Simulation summary

compound & space group & system & functional & remark & result \\
\hline
rhombohedral intermetallic BaCaPt$_{3}$Cu & R3m, no. 160 & - & SevenNet-0 (machine-learned potential) & - & Debye temperature from elastic wave velocities 199.6 K \\
orthorhombic vanadium chromium boride VCrB$_{2}$ & Amm2, no. 38 & neutral vanadium vacancy (Vac$_{\mathrm{V}}$), cell size N$_{atoms}$ = 28 & DFT-r2SCAN & - & mean outward NN displacement Δr around the defect -0.050 Å; largest atomic shift in the host crystal 0.055 Å \\
ZnMoO4 & P2/c & Fe substituting for Zn, 1 in 4 & r²SCAN+rVV10 & - & total spin magnetic moment of the cell 4 Bohr magnetons; largest single-site spin moment (m$_{max}$) 3.570 Bohr magnetons \\
tetragonal intermetallic Ti$_{4}$Fe$_{5}$Ga & P4/mmm, no. 123 & (101) face, thickness t = 5.7 Å & DFT-PBEsol & - & computed E$_{g}$ 0.0 eV \\
cubic intermetallic BaBi$_{3}$ & Pm-3m, no. 221 & (111) face, thickness t = 8.8 Å & DFT-r2SCAN & doubtful & density of states within about 0.2 eV of the Fermi energy 0.574 states/eV per atom \\
monoclinic GeLa$_{4}$Sb & P2$_{1}$/m, no. 11 & - & r²SCAN+SOC & - & volume per atom 33 Å³ per atom \\
tetragonal calcium iron boride CaFeB & P4/nmm, no. 129 & neutral native B interstitial (B$_{\mathrm{i}}$), cell size N$_{atoms}$ = 24 & PBEsol+DMFT & - & maximum long-time d-shell magnetic moment in the paramagnetic phase 0.751 Bohr magnetons; maximum instantaneous local moment of a d shell 1.855 Bohr magnetons \\
orthorhombic intermetallic PdSn & Pnma, no. 62 & (110) face, thickness t = 6.6 Å & r²SCAN+SOC & - & work function 4.4 eV \\